DFT results

r2SCAN run on AgRuO₄F (space group C2/m) finished: conduction-band effective mass along b = 2.2 m0, electron effective mass at 18° from c* = 3.4 m0, electron mass 18° off the a-axis = 8.8 m0
r2SCAN+rVV10 run on Rb3CuCd2Cl9 (space group P-3m1) finished: μ_0M = 0.030 T, spin polarization at E_F = -100 %
r2SCAN+U run on La₅W₂O₁₂ (space group C2/m) finished: W spin moment magnitude (with SOC) = 0.18 Bohr magnetons, net μ_spin (SOC) = 0.98 μB per formula unit
r2SCAN run on Na₃AlF₇ (space group P1̄) finished: shortest Al–F bond length = 1.80 angstrom, F–F nearest-neighbor distance = 2.09 angstrom, shortest Na–F bond length = 2.24 angstrom